[r²SCAN] wurtzite zinc monoxide [P63mc], Cd_{Zn}, uncharged: distance from Cd to O (the 3 nearest O) = 2.17 Å, stretching force constant between Cd and O (the 3 nearest O) = 6.9 eV/Å², distance from Cd to O (the 4th nearest O) = 2.18 Å, stretching force constant between Cd and O (the 4th nearest O) = 6.2 eV/Å²
[LDA] HfO2:Mg (Pca2₁, 3.12% cation-site substitution, 1.56% of O sites vacant for charge balance), film orientation (001), biaxial strain +3%, one Hf31MgO63 SQS, switching path: uniform, via Pbcm, oxygen through the cation planes (remark: the same calculation in r2SCAN+rVV10 missed its lab check; real films switch at far lower fields): intrinsic coercive field from the path's steepest slope (forward) = 16.1 MV/cm, intrinsic coercive field from the path's steepest slope (backward) = 16.0 MV/cm
[RPBE//rev-vdW-DF2] Ru(C2H5)* + O* → Ru(C2H4)* + OH* on Ru(0001): activation barrier from the separately adsorbed reactants = 1.14 eV
[DD-r2SCAN] monoclinic zirconium(IV) oxide, Fe_{Zr}, lowest-energy structure taken separately for each charge (remark: the spin is unsure; not checked against measurements): relaxation volume (charge 0) = -2.7 Å³
[PBEsol] rock-salt MgO with 1 Be for Mg in 16 formula units, (111) film clamped to the lattice of NbN, space group Cm (remark: not checked against measurements): strain energy relative to the stress-free cell = 72.3 meV per formula unit, mean in-plane stress (positive if tensile) = 13.1 GPa, imposed biaxial strain (positive if tensile) = 4.40 %
[PBE0-D3(BJ)//ωB97X-D3(BJ)] gas-phase dissociation SnMe2(OMe) → SnMe2 + OCH3 (remark: not checked against measurements): bond dissociation energy at 0 K = 2.16 eV
[transition-state theory on r2SCAN+rVV10] a-Si3N4 with 4.3 NH2/nm² and 4.3 NH/nm², reaction N-H* + Ru(tmm)(CO)3 → N-Ru(CO)3(tmm·H)* (Ru(tmm)(CO)3 = tricarbonyl(trimethylenemethane)ruthenium) at a full inhibitor layer of benzenethiol (bound by PhSH + NH2* → C6H5S* + NH3; 3.4 per nm²), 10 Pa gas pressure, 1.16 nm² cell (remark: not checked against measurements; from a constrained structure, not a true saddle; its edge-sharing tetrahedra may be unusually reactive; one patch of a glass that a learned potential made; the final products' energy is unknown; the slab has a lower form; with estimated vibrations): log10 of the net rate per site in s⁻¹, ignoring competing reactions (150 °C) = -42.2, log10 of the net rate per site in s⁻¹, ignoring competing reactions (250 °C) = -34.2, log10 of the net rate per site in s⁻¹, ignoring competing reactions (350 °C) = -28.8
[LAK on r2SCAN geometries] non-crystalline In–Ga–Zn oxide with [In]:[Ga]:[Zn] = 2:1:1, In atom (bonded to 5 O; to 6 O without the defect; 2.70 Å from the defect) at an O vacancy (charge +2; the missing O was bonded to 2 In and 1 Ga; nearest metals In at 2.3 Å, Ga at 2.4 Å, In at 2.4 Å, In at 2.7 Å and Ga at 3.5 Å) (remark: such values missed their lab check, which had only other elements; a learned potential made the glass; includes a lasting rearrangement of the glass): quadrupole coupling C_Q of ¹¹⁵In = 193 MHz
[HSE06-D3(BJ)//r2SCAN+rVV10] amorphous Al2O3 with 7.2×10¹⁴ F atoms/cm², reaction Al* + 3 F* + Si(CH3)3(OCH3)(g) → Al vacancy + AlF2(OCH3)(g) + SiF(CH3)3(g) at a top Al atom (originally bonded to 2 O and 2 F), surface area of 1.11 nm² per cell (remark: r2SCAN+rVV10 missed its lab check on which materials etch; one patch of a glass that a learned potential made; the surface is metastable, as it has a lower form): overall reaction energy per atom removed = 3.16 eV
[rev-vdW-DF2] elementary step CH3N(C)CH2CH2N(C)CH3* → CH3N(C)CH2CH2N(C)CH2* + H* at the Al/Co-terminated (110) surface of CoAl (remark: this method missed its lab check): activation barrier from the adsorbed reactant = 1.29 eV
[ωB97X-D3(BJ)] gaseous Zn(O2CH)2⁻, doublet, rearranged, anion of: bis(formato)zinc: shortest Zn-O distance = 2.027 Å
[r²SCAN] alpha-gallium mononitride, Ga_{N}, q = +4: Bader charge of Ga (one atom 0.7 Å from the defect's centre) = 0.61 e, Bader charge of Ga (mean over 2 atoms 2.3 Å from the defect's centre) = 1.43 e, Bader charge of Ga (one atom 2.5 Å from the defect's centre) = 1.50 e, Bader charge of N (mean over 2 atoms 2.6 Å from the defect's centre) = -1.60 e, Bader charge of Ga (one atom 2.9 Å from the defect's centre) = 1.50 e, Bader charge of N (mean over 2 atoms 2.9 Å from the defect's centre) = -1.58 e
[CCSD(T)//ωB97X-D3(BJ)] dissociative ionization of gaseous MnI(CO)2 into Mn(CO)2 + I⁺ + 2 e⁻ by electron impact (remark: not checked against measurements; includes a large, rough spin-orbit shift; spin-contaminated): thermochemical threshold energy at 0 K = 13.30 eV
[r2SCAN-D4//ωB97X-D3(BJ)] gas-phase dissociative electron attachment e⁻ + AlMe2(SiMe3) → AlMe(SiMe3) + CH3⁻ (remark: not checked against measurements): thermochemical threshold energy at 0 K = 3.27 eV
[PBEsol] elemental tantalum [Im-3m], (111) biaxial tension, equal in-plane strains, zero out-of-plane normal stress (remark: past the first instability in r2SCAN): mean in-plane true stress (at 8% biaxial strain) = 17.6 GPa, mean in-plane true stress (at 10% biaxial strain) = 21.7 GPa, mean in-plane true stress (at 12% biaxial strain) = 25.4 GPa, mean in-plane true stress (at 14% biaxial strain) = 28.7 GPa, mean in-plane true stress (at 16% biaxial strain) = 31.4 GPa, mean in-plane true stress (at 18% biaxial strain) = 33.4 GPa
[PBE0-D3(BJ)//ωB97X-D3(BJ)] the gas-phase dissociative ionization e⁻ + BBrI → BBr + I⁺ + 2 e⁻ (remark: not checked against measurements): thermochemical threshold energy at 0 K = 12.68 eV
[B2GP-PLYP-D3(BJ)//ωB97X-D3(BJ)] gas-phase ion-pair formation e⁻ + CoCl2(NCMe) → CoCl2⁻ + MeCN⁺ + e⁻, NCMe: acetonitrile (remark: not checked against measurements; spin-contaminated): thermochemical threshold energy at 0 K = 10.28 eV
[ωB97M-V//ωB97X-D3(BJ)] gaseous BH3(thf), name: trihydrido(tetrahydrofuran)boron (remark: not checked against measurements; the ion is at best metastable): anion vertical detachment energy (the anion is in loosely held pieces) = 0.29 eV
[r2SCAN on r2SCAN+rVV10 geometries] Zr2Al2O7 (amorphous), reaction Al-O + NH3 → Al-NH2 + H-O of one molecule with one Al-O bond, lowest obtained in a survey of bonds of the same type (remark: barely checked against measurements; a learned potential made the glass; probably about 0.2 eV too low, to judge by coupled cluster on molecules; the search is unsure in glasses with a metal; the attacked bond doesn't fully break): transition-state energy (relative to the free gas and the empty glass) = 1.32 eV
[RPBE//rev-vdW-DF2] P(CH3)3 adsorbed on Al-terminated θ-CuAl2(001) (remark: the same calculation in rev-vdW-DF2 missed its lab check on binding energies): harmonic free energy of adsorption at 10 Pa (200 °C) = 0.73 eV, harmonic free energy of adsorption at 10 Pa (300 °C) = 0.97 eV, harmonic free energy of adsorption at 10 Pa (400 °C) = 1.21 eV
[r2SCAN on HSE06 geometries] α-quartz silicon(IV) oxide [P3221], B_{Si}, charge +1, spin 1, about C2 symmetry, nucleus: B with 4 O at 1.41 to 1.47 Å, part of the defect, 1.47 Å from the atom with the most spin (remark: a lower, rearranged state exists; HSE06, which gave the structure, may spread the hole too far): quadrupole coupling eQVzz/h of ¹¹B = -0.71 MHz, net spin on the atom (in its Voronoi cell) = -0.032 electrons
[TASK] Cl on S's site near the interface of amorphous HfO2 on monolayer MoS2, 1.3 Å from interface 1, on the MoS2 monolayer side (remark: one site in one model; includes a wider rearrangement of the stack; a broken-symmetry spin state; its depth differs with its charge; the same calculation in HSE06 missed its lab check): transition level above valence band of monolayer MoS2 (+1/-2) = 1.64 eV, transition level above valence band of monolayer MoS2 (0/-2) = 1.66 eV
[harmonic transition-state theory on rev-vdW-DF2] dissociation of adsorbed RhCl3 into adsorbed RhCl2 and an adsorbed Cl atom on Si-terminated MnP-type RhSi(011) (axes b < a < c) (remark: this method missed its lab check on barriers; the barrier may be too low, as DFT didn't follow the whole path; it probably has a faster way to split): log10 of the forward rate constant in s⁻¹ (200 °C) = 8.8, log10 of the forward rate constant in s⁻¹ (300 °C) = 9.6, log10 of the forward rate constant in s⁻¹ (400 °C) = 10.1, log10 of the backward rate constant in s⁻¹ (300 °C, per site at unit coverages) = 1.9, log10 of the reaction probability per collision from the gas (300 °C) = 0.0
[r2SCAN-D4//ωB97X-D3(BJ)] the gas-phase dissociation RuF(OH) → Ru(OH) + F (remark: not checked against measurements): bond dissociation energy at 0 K = 5.30 eV